ZnFeMn2 (P4/mmm) by r2SCAN (remark: doubtful: the cell isn't fully relaxed) → formation energy from the elements 0.0 eV per atom
MoTa2Ti (F-43m) by MS0 → average volume per atom 17 A^3/atom